At the DFT (r2SCAN) level, CoBe3 (I4/mmm) shows a shear modulus of 108 GPa and a Young's modulus of 266 GPa.
At the DFT (r2SCAN) level, BaAu3Sb (No. 63) shows a shear modulus of 16 GPa and a Young's modulus of 46 GPa.
According to DFT (r2SCAN), 6H-BaTcO3 (spin-restricted) has a shear modulus of 65.3 GPa and a Young's modulus of 173 GPa.
At the DFT (r2SCAN) level, PbZrO4 (No. 88) shows a shear modulus of 42 GPa and a Young's modulus of 116 GPa.
At the DFT (r2SCAN) level, Ca2ZrTiSi2O10 (P-1) shows a shear modulus of 71 GPa and a Young's modulus of 180 GPa.
At the DFT (r2SCAN) level, Fe2Pt (No. 227) shows a shear modulus of 91 GPa and a Young's modulus of 237 GPa.
According to DFT (r2SCAN), Cu2MnI4 (I-42m) has a shear modulus of 10 GPa and a Young's modulus of 27 GPa.
At the DFT (r2SCAN) level, brizziite (sodium antimonate) shows a shear modulus of 42 GPa and a Young's modulus of 108 GPa.
According to r²SCAN+rVV10, In5SnSb3Te (No. 1) has a shear modulus of 20 GPa and a Young's modulus of 52 GPa.
At the DFT (r2SCAN) level, Ni5O6 (C2/m) shows a shear modulus of 85.6 GPa and a Young's modulus of 220 GPa.
According to DFT (r2SCAN), Sc2In (P63/mmc) has a shear modulus of 43 GPa and a Young's modulus of 107 GPa.
At the DFT (r2SCAN) level, Sm3CoGa2 (Pnma) shows a shear modulus of 19 GPa and a Young's modulus of 51 GPa.
According to r²SCAN+rVV10, Hg3ZnTe4 (No. 121) has a shear modulus of 16 GPa and a Young's modulus of 42 GPa.
At the r²SCAN+rVV10 level, ZnTe (zinc telluride) (No. 216) shows a shear modulus of 25.2 GPa and a Young's modulus of 65.1 GPa. As measured, it has a shear modulus of 23.5 GPa and a Young's modulus of 61.1 GPa.
At the DFT (r2SCAN) level, TaVO5 (Pnma) shows a shear modulus of 48 GPa and a Young's modulus of 127 GPa.
At the DFT (r2SCAN) level, CaMgO2 (calcium magnesium oxide) (No. 59) shows a shear modulus of 93 GPa and a Young's modulus of 226 GPa.
According to r²SCAN+rVV10, Te2O3F2 (No. 2) has a shear modulus of 25 GPa and a Young's modulus of 60 GPa.
At the r²SCAN+U level, t-lithium iron(III) oxide (No. 33) shows a shear modulus of 41 GPa and a Young's modulus of 106 GPa.
According to r²SCAN+U, V5O12 (No. 14) has a shear modulus of 34 GPa and a Young's modulus of 83 GPa.
At the DFT (r2SCAN) level, LaRu2Si (Cmcm) shows a shear modulus of 51 GPa and a Young's modulus of 136 GPa.
At the DFT (r2SCAN) level, Al2O3 (alumina) (No. 9) shows a shear modulus of 35.6 GPa and a Young's modulus of 94 GPa. In the lab, Al2O3 (phase not stated) shows a shear modulus of 162 GPa (ceramic, high purity) and a Young's modulus of 380 GPa (whisker).
According to DFT (r2SCAN), Mn5Co6Ga (No. 164) has a shear modulus of 105 GPa and a Young's modulus of 265 GPa.
According to DFT (r2SCAN), TiTa8 (I4/mmm) has a shear modulus of 49 GPa and a Young's modulus of 136 GPa.
According to DFT (r2SCAN), YNiP2 (No. 62) has a shear modulus of 52 GPa and a Young's modulus of 134 GPa.